Simulation summary

compound, space group, functional, result
RhAsO4, "I4_1md, tetragonal", DFT (r2SCAN), electron density-of-states effective mass 0.75 m_0; effective conduction band density of states (300 K) 1.6e+19 per cm³; energy difference between the first and second conduction bands 0.85 eV; hole effective mass 2.7 m_0; hole density-of-states effective mass 3.9 m_0; effective valence band density of states (300 K) 1.9e+20 per cm³
GaBiCaB2O7, "Cmm2, orthorhombic", DFT (r2SCAN), electron density-of-states effective mass 0.97 m_0; effective conduction band density of states (300 K) 2.4e+19 per cm³; energy difference between the first and second conduction bands 0.76 eV; hole effective mass 3.9 m_0; hole density-of-states effective mass 4.1 m_0; effective valence band density of states (300 K) 2.1e+20 per cm³
Bi2S3O12, "C2/c, monoclinic", DFT (r2SCAN), electron density-of-states effective mass 1.3 m_0; effective conduction band density of states (300 K) 3.8e+19 per cm³; energy difference between the first and second conduction bands 0.39 eV; hole effective mass 3.3 m_0; hole density-of-states effective mass 3.0 m_0; effective valence band density of states (300 K) 1.3e+20 per cm³
BeSnSb2, I-42d, r2SCAN+rVV10, electron density-of-states effective mass 0.48 m_0; effective conduction band density of states (300 K) 8.4e+18 per cm³; energy difference between the first and second conduction bands 0.00 eV; hole effective mass 0.24 m_0; hole density-of-states effective mass 0.58 m_0; effective valence band density of states (300 K) 1.1e+19 per cm³
SiO2, "Ama2, orthorhombic", DFT (r2SCAN), electron density-of-states effective mass 0.56 m_0; effective conduction band density of states (300 K) 1e+19 per cm³; energy difference between the first and second conduction bands 2.03 eV; hole effective mass 4.9 m_0; hole density-of-states effective mass 5.4 m_0; effective valence band density of states (300 K) 3.2e+20 per cm³
AgLuRaS3, "C2/m, monoclinic", DFT (r2SCAN), electron density-of-states effective mass 0.51 m_0; effective conduction band density of states (300 K) 9.2e+18 per cm³; energy difference between the first and second conduction bands 0.43 eV; hole effective mass 0.76 m_0; hole density-of-states effective mass 1.2 m_0; effective valence band density of states (300 K) 3.4e+19 per cm³
TlSeO4, "R-3, rhombohedral", DFT (r2SCAN), electron density-of-states effective mass 0.73 m_0; effective conduction band density of states (300 K) 1.6e+19 per cm³; energy difference between the first and second conduction bands 2.42 eV; hole effective mass 7.1 m_0; hole density-of-states effective mass 19 m_0; effective valence band density of states (300 K) 2.1e+21 per cm³
InSr2SbS5, "Cmc2_1, orthorhombic", r2SCAN+rVV10, electron density-of-states effective mass 1.1 m_0; effective conduction band density of states (300 K) 3.1e+19 per cm³; energy difference between the first and second conduction bands 0.00 eV; hole effective mass 0.65 m_0; hole density-of-states effective mass 1.1 m_0; effective valence band density of states (300 K) 2.8e+19 per cm³
ZrKS2F, "P2_1/m, monoclinic", DFT (r2SCAN), electron density-of-states effective mass 3.1 m_0; effective conduction band density of states (300 K) 1.3e+20 per cm³; energy difference between the first and second conduction bands 0.26 eV; hole effective mass 0.66 m_0; hole density-of-states effective mass 2.8 m_0; effective valence band density of states (300 K) 1.2e+20 per cm³
NiAg2Ba2O2Se2, "I4/mmm, tetragonal", DFT (r2SCAN), electron density-of-states effective mass 0.85 m_0; effective conduction band density of states (300 K) 2e+19 per cm³; E(next same-spin CB) − E(lowest CB) 1.18 eV; hole effective mass 0.83 m_0; hole density-of-states effective mass 1.6 m_0; effective valence band density of states (300 K) 5e+19 per cm³
Ca3GeSe4, "Pmm2, orthorhombic", r2SCAN+rVV10, electron density-of-states effective mass 0.87 m_0; effective conduction band density of states (300 K) 2.1e+19 per cm³; energy difference between the first and second conduction bands 1.05 eV; hole effective mass 0.55 m_0; hole density-of-states effective mass 1.5 m_0; effective valence band density of states (300 K) 4.8e+19 per cm³
IrPdF6, "P-31c, trigonal", DFT (r2SCAN), electron density-of-states effective mass 12 m_0; effective conduction band density of states (300 K) 9.9e+20 per cm³; E(next same-spin CB) − E(lowest CB) 0.00 eV; hole effective mass 8.7 m_0; hole density-of-states effective mass 9.6 m_0; effective valence band density of states (300 K) 7.4e+20 per cm³